DFT results

Within r²SCAN, scandium palladium antimonide (ScPd8Sb2) (C2/m) is found to have an E_form of -0.6 eV atom⁻¹.
Hf2Pt9Ge (P4/mmm) was studied in r²SCAN, where its E_form equals -0.8 eV atom⁻¹.
Ti4C2AsS (P-6m2) was studied in r²SCAN, where its E_form equals -1.2 eV atom⁻¹.
Within r²SCAN, Zr4InC2Bi (P-6m2) is found to have an E_form of -0.8 eV atom⁻¹.
strontium gallium fluoride (SrGaF5) (I4/m) was studied in r²SCAN, where its E_form equals -3.5 eV atom⁻¹.
copper vanadium sulfide (CuVS2) (P6_3/mmc) was studied in r²SCAN, where its E_form equals -0.8 eV atom⁻¹.
Within r2SCAN+rVV10, C14H22Cl4N4 (P-1) is found to have an E_form of -0.2 eV atom⁻¹.
Within r²SCAN, copper gold aluminum antimonide (Cu2Au4AlSb) (R-3m) is found to have an E_form of -0.1 eV atom⁻¹.
Within r²SCAN, Np2Tc3Ge4 (P21/c) is found to have an E_form of -0.5 eV atom⁻¹.
Within r²SCAN, the Sr-Mg-Sn compound SrMg4Sn2 (P4_2/mnm) is found to have an E_form of -0.4 eV atom⁻¹.
barium copper antimonide (BaCu4Sb2) (R-3m) was studied in r²SCAN, where its E_form equals -0.3 eV atom⁻¹.
Within r2SCAN+rVV10, the Sr-Ca-Ag-Bi compound Sr2CaAg3Bi4 (P-4m2) is found to have an E_form of -0.5 eV atom⁻¹.
Within r2SCAN+rVV10, Sr4NCl5 (C2/m) is found to have an E_form of -2.4 eV atom⁻¹.
the Ni-Pd-Cu compound NiPdCu2 (P4/mmm) was studied in r²SCAN, where its E_form equals 0.0 eV atom⁻¹.
Within r²SCAN, the Nb-Cu-Ga compound Nb2CuGa (P4/mmm) is found to have an E_form of -0.2 eV atom⁻¹.
Within r²SCAN, calcium magnesium copper silicide (Ca2MgCu4Si3) (P-4m2) is found to have an E_form of -0.3 eV atom⁻¹.
La4GaSe2S (P2/m) was studied in r2SCAN+rVV10, where its E_form equals -1.9 eV atom⁻¹.
Within r²SCAN, the Rb-Cd-Sn compound Rb3CdSn4 (Pmmn) is found to have an E_form of -0.3 eV atom⁻¹.
Ti3Ru2Ir (P4/mmm) was studied in r²SCAN, where its E_form equals -0.9 eV atom⁻¹.
Within r2SCAN+rVV10, KLaSiSe4 (P21) is found to have an E_form of -1.5 eV atom⁻¹.
C24H24N6O8S2Zn (P-1) was studied in r2SCAN+rVV10, where its E_form equals -0.3 eV atom⁻¹.
KLa9Si6O26 (P3) was studied in r²SCAN, where its E_form equals -3.5 eV atom⁻¹.
the Y-Ru-In compound Y5Ru2In (I4/mcm) was studied in r²SCAN, where its E_form equals -0.4 eV atom⁻¹.
In the lab, PbO (phase not stated) shows a formation enthalpy of -219.2 kJ/mol (298 K). Within r2SCAN+rVV10, lead oxide (PbO) (Imm2) is found to have an E_form of -1.2 eV atom⁻¹.
radium praseodymium bismuth oxide (Ra2PrBiO6) (R-3) was studied in r²SCAN, where its E_form equals -2.5 eV atom⁻¹.
the Rh-Pd-Zn compound Rh2PdZn3 (P4/mmm) was studied in r²SCAN, where its E_form equals -0.5 eV atom⁻¹.
In(NH3)2F3 (C2/m) was studied in r2SCAN+rVV10, where its E_form equals -1.3 eV atom⁻¹.
the La-Rh-Pt compound La4RhPt3 (Pmm2) was studied in r²SCAN, where its E_form equals -1.2 eV atom⁻¹.
Within r²SCAN, the Sc-Zr-Au-Ga compound ScZrAu2Ga2 (P-6m2) is found to have an E_form of -0.7 eV atom⁻¹.
K3ReO2(CN)4 (P-1) was studied in r²SCAN, where its E_form equals -0.6 eV atom⁻¹.
strontium copper silicide (SrCu3Si) (Imma) was studied in r²SCAN, where its E_form equals -0.2 eV atom⁻¹.
Na2(NH3)H2 (Cm) was studied in r2SCAN+rVV10, where its E_form equals -0.3 eV atom⁻¹.